Simulation summary

r2SCAN+rVV10 run on wurtzite GaN with B on 16.7% of the cation sites, (0001) film at -1% biaxial strain, one quasi-random Ga40B8N48 cell finished: average Bader charge of Ga = 1.66 e, average Bader charge of B = 2.23 e, average Bader charge of N = -1.76 e
r2SCAN+rVV10 run on GaN in the flat-layer P6_3/mmc-type hexagonal structure (planarity imposed), 16.7% of cation sites occupied by Sc, εxx = εyy = 0% referred to the wurtzite phase's (0001) plane, one SQS realization, Ga₄₀Sc₈N₄₈ finished: average Bader charge of Ga = 1.69 e, average Bader charge of Sc = 1.89 e, average Bader charge of N = -1.72 e
r2SCAN+rVV10 run on zinc blende GaN with Mg on 12.5% of the cation sites and Hf on 12.5% of the cation sites, stress-free, one quasi-random Ga36Mg6Hf6N48 cell finished: average Bader charge of Ga = 1.63 e, average Bader charge of Hf = 2.30 e, average Bader charge of Mg = 1.69 e, average Bader charge of N = -1.72 e
r2SCAN+rVV10 run on GaN in the flat-layer P6_3/mmc-type hexagonal structure (planarity imposed), 45.8% of cation sites occupied by Sc, 0 GPa, Ga₂₆Sc₂₂N₄₈ quasirandom supercell, single configuration finished: average Bader charge of Ga = 1.66 e, average Bader charge of Sc = 1.89 e, average Bader charge of N = -1.77 e